Computed values

AuAg₃ (No. 25); GGA-PBEsol; volume per atom: 16.7 Å3/atom
MgGeS2 (P63mc); r²SCAN+rVV10; volume per atom: 22.6 Å3/atom
BeZnS2 (Pmn21); r²SCAN; volume per atom: 16.9 Å3/atom
Rh₅Ni (No. 123), at a pressure of 4 GPa; HSE; volume per atom: 12.8 Å3/atom
BaSrHf2O6 (R3), at 5 GPa; SCAN+rVV10; volume per atom: 14.5 Å3/atom
BaHSCl (No. 186); HSE; volume per atom: 27.1 Å3/atom
Heusler MnCo₂Sb (No. 225); SevenNet-l3i5 (machine-learned potential); volume per atom: 13.7 Å3/atom
ordered Ga₀.₅Al₀.₅As₀.₇₅P₀.₂₅ (No. 35); r²SCAN; volume per atom: 22.2 Å3/atom
CdIn₂GeSbAs₃ (No. 8); B3LYP+SOC; volume per atom: 29.9 Å3/atom
K₃LuNb₂O₈ (No. 164); SevenNet-0 (machine-learned potential); volume per atom: 18.1 Å3/atom
Mg3Ir2PtIn3 (P-62m); r²SCAN+SOC; volume per atom: 17.7 Å3/atom
SrCaAuCu (Amm2); r²SCAN+SOC; volume per atom: 26.5 Å3/atom
BeCdGe₂As₄ (No. 82); r²SCAN+SOC; volume per atom: 22.4 Å3/atom
ordered GaAs₀.₅Sb₀.₅ (No. 122); PET-OMat-S (machine-learned potential); volume per atom: 26.8 Å3/atom
SrPdAs (No. 194); PET-OMAD-S (machine-learned potential); volume per atom: 23.1 Å3/atom
YZrIr₂Al (No. 119); r²SCAN+SOC; volume per atom: 19.9 Å3/atom